DFT results

| crystal | space group | system | theory | remark | surface formation energy [J m-2] |
|---|---|---|---|---|---|
| In3Se4 | No. 227 | (2 1 0) slab | r2SCAN+rVV10 | - | 0.4 |
| Ca3CdTe4 | No. 215 | (1 1 0) slab | r2SCAN+rVV10 | - | 0.4 |
| ThZr2Co9 | No. 166 | (01-12) slab | r2SCAN | - | 2.1 |
| K2AuP | No. 63 | (3 1 0) slab | r2SCAN | - | 0.5 |
| HfZn | No. 221 | (3 1 0) slab | r2SCAN+rVV10 | - | 2.4 |
| CuMgAuSiTe4 | I-4 | (101) surface | r2SCAN+rVV10 | perhaps lowered by a distortion | 0.4 |
| Mn2Co3Ga | No. 65 | (1 0 0) slab | r2SCAN | - | 2.1 |
| hexagonal manganese antimonide | - | (10-10) slab | r2SCAN | - | 0.8 |